Q: What does r²SCAN give for orthorhombic Co$_{3}$Ga$_{2}$Ge (cobalt gallium germanide) (space group Cmmm) (remark: 96% if the elements aren't told apart)?
A: The Wulff area fraction of the main facet family is 67 %.